Formula; Symmetry; System; Functional; Remark; ⁹¹Zr isotropic hyperfine coupling constant [MHz]
monoclinic ZrO2; -; Rh substitutional on Zr, charge +2, spin 3/2, about C1 symmetry, nucleus: Zr with 7 O at 2.03 to 2.29 Å, 3.8 Å from the atom with the most spin; r²SCAN on HSE06 geometries; "hardly checked against measurements for such a metal; a lower, rearranged state exists; the isotropic part is numerically unsure by about 3 MHz; the isotropic part lacks core polarization; in a test radical the isotropic part was over 25% off the all-electron value"; 2.88
HfZrO4; Pc; W on Hf's site next to a vacancy of Zr, polar orthorhombic phase, Hf and Zr in alternate (001) planes, charge -3, spin 1/2, about C1 symmetry, nucleus: Zr with 7 O at 2.03 to 2.26 Å, 3.75 Å from the atom with the most spin; PBEsol on HSE06 geometries; "hardly checked against measurements for such a metal; the isotropic part is numerically unsure by about 3 MHz; the isotropic part lacks core polarization"; -7.47